Task: estimate the r²SCAN ΔSCF on r²SCAN+rVV10 geometries result for a surface Pt atom (bonded to 9 Pt, and to Cl of the adsorbate; level with the adsorbate-free surface's top heavy atom; one of 4 alike) beside the adsorbed product of the step WCl5 → WCl4* + Cl* on bare Pt(111) (coverage 0.94 per nm²) (remark: its lab check passed, but had no case like this; the program warned about the relaxation's electronic state; the product may have lower forms).
Answer: core-level Pt 4f7/2 binding energy (from the Fermi level, calibrated to one measured line) 70.95 eV, core-level Pt 4f7/2 binding-energy shift (relative to the substrate's own line) -0.11 eV, initial-state part of the Pt 4f7/2 shift (relative to the substrate's own line) -0.21 eV and final-state (screening) part of the Pt 4f7/2 shift (relative to the substrate's own line) 0.10 eV